crystal; space group; system; functional; result
TiNb3Mo4 intermetallic; Pmmm, No. 47; substitutional vanadium on the Nb site (site 1 of 2), 1 of 12 replaced; r2SCAN; average DOS within approximately ±0.4 eV of the Fermi level 0.949 states/eV per atom
Cd4Hg2Se3Te3; P3m1, No. 156; substitutional Ag on the Hg site (next to 1 Se and 3 Te), 1 of 6 replaced; r2SCAN; substitutional energy 0.44 eV